Calculated properties

Calculations on a N-for-O substitution (site 1 of 2) in FeSrBa2O6 (I4/m, #87) (substituted fraction x = 1/24) with GGA-PBEsol yield a lattice parameter a of 5.896 Å, a c-axis lattice parameter of 8.405 Å, a mean dopant–nearest-neighbour distance of 1.850 Å and a lattice volume change on a per-atom basis of 0.439 %. With HSE, we obtain for a neutral Pd vacancy defect (10-fold site) in Sn7Pd5 (I4mm, #107) (36-site supercell) a DOS near E_F (about ±0.4 eV) of 0.305 states/eV per atom.